Calculated properties

MgHg2Se3 [Imm2]; r2SCAN; energy of formation -0.65 eV per atom